- B$_{3}$Mn$_{2}$ in Cmcm, no spin: r²SCAN D$_{calc}$ 6.33 g/cc, atomisation energy per atom 5.11 eV/atom, electronic DOS g(E$_{F}$) 0.962 per eV per atom
- HfPd$_{2}$(110) surface in I4/mmm: the study of adsorption in the RPA (on RPBE's orbitals and structures) energy of on-top CO relative to the most favourable alternative site in the random-phase approximation 0.26 eV
- beta-boron oxide: r²SCAN net magnetization 0.00 μB per atom
- F$_{5}$Na$_{2}$V(001) surface in P2$_{1}$/c: r2SCAN+rVV10 EA (semi-local DFT) 2.76 eV, IE (semilocal DFT) 4.02 eV